rhombohedral La3Mg2Zn7 (space group R-3m)
functional: r²SCAN
Bader volume averaged over La sites: 24.6 Å3
Bader volume averaged over Mg sites: 7.3 Å3
Bader volume averaged over Zn sites: 22.9 Å3

Na2Ca3US6 (space group C2/m)
functional: r²SCAN
average electron effective mass: 7.60 m_e